[revTPSS] Al3GaP2Sb2 (P-4m2, #115), neutral phosphorus-on-aluminum antisite defect (next to 2 P and 2 Sb), pure-element reservoirs, 32-atom supercell (remark: doubtful: it includes the strain energy of another functional's geometry): formation energy = 2.18 eV
[PBEsol+D3] Li3Cd (Fm-3m): density of states within about 0.2 eV of the Fermi level = 0.442 states/eV per atom, mean Fermi velocity = 7.863 10⁵ m/s
[TPSS] BiInNi3 (P-6m2, #187): density of states within about 0.4 eV of the Fermi level = 0.676 states/eV per atom
[DFT-PBE] TiTaSi4 (Amm2), (010) surface, 7.1 Å film: work function = 4.82 eV
[PET-OMat-S (machine-learned potential)] Ge3N8Si3 (P-6, #174), substitutional gallium impurity at the silicon site, 1 out of 6: substitution energy = 2.98 eV
[PBE+D4] wurtzite AlN (P63mc), Se substituting for N, under +0.75% of biaxial strain in the (0001) plane, 1 in 18 (remark: doubtful): net spin moment of the cell = 0.000 μB, largest spin moment on one atom = 0.000 μB
[DFT-PBEsol] MoP (P63/mmc), (11-20) surface, 8.0 Å film: work function = 4.51 eV
[DFT-PBE] LaLiO4V (100) (P4/nmm, #129), film thickness 3.8 Å: density of states within about 0.2 eV of the Fermi level = 0.343 states/eV per atom, largest spin moment on one atom = 0.673 μB
[DFT-PBEsol] Al2CuRu (Cmme, #67): volume = 13.2 Å³ per atom
[DFT-HSE06] InAlPAs (R3m), (11-20) surface, 10.1 Å film: ionization energy = 5.57 eV
[rev-vdW-DF2] MoSe2Te2W (P3m1, #156), with +2.25% equibiaxial strain applied parallel to (0001): lattice constant a = 3.463 Å, lattice constant c = 13.45 Å
[DFT-PBEsol] Si5C3, sheet (remark: doubtful: the cell and its end members may not have kept one structure): energy of mixing from C and Si as such sheets = 244.8 meV/atom
[DFT-PBE] HT-clinoenstatite magnesium metasilicate (001), film thickness 5.0 Å: electron affinity = 2.54 eV
[DFT (LDA)] C2HfTi (11-20) (R-3m, #166), film thickness 7.8 Å: density of states within about 0.2 eV of the Fermi level = 0.388 states/eV per atom
[HSE06@PBE] Hf2GeSi3N8 (Pm): calculated band gap = 3.57 eV
[HSE06@PBE] Ga3AlP3As (Cm), (010) surface, 3.9 Å film: calculated smallest direct gap = 2.770 eV
[r²SCAN+D3(BJ)] In2SSe (P63mc, #186), two-dimensional crystal, 1L (remark: doubtful): electron affinity = 4.38 eV
[DFT-PBEsol] Hg2Mg5ZnS4Te4 (P1): mean distance from Mg to its 4 nearest neighbours = 2.618 Å
[DFT-PBE] Bi3Lu2O9Y (P31m, #157): volume = 14.5 Å³ per atom
[PBE+D3(BJ)] lanthanum copper oxysulfide (LaCuOS) (P4/nmm, #129), (100) surface plane, film thickness 6.0 Å: calculated smallest direct gap = 1.526 eV; vs lab value: bulk LaCuOS (P4/nmm): band gap = 3.1 eV (298 K)
[DFT-r2SCAN] CdS4SeZn4 (Cm, #8): formation energy = -0.91 eV per atom
[DFT-r2SCAN] orthorhombic dicalcium stannide: calculated band gap = 0.15 eV; vs lab value: band gap = 0.9 eV (PbCl2 type)
[DFT-r2SCAN] In3NP2 (P3m1, #156), substitutional silicon impurity at the nitrogen site, 1 out of 4: lattice constant a = 4.021 Å, lattice constant c = 9.912 Å, mean distance from the doped site to its 4 nearest neighbours = 2.577 Å, change in volume per atom = 4.275 %
[DFT-r2SCAN] BaSrF2I2, sheet: ionization energy = 7.11 eV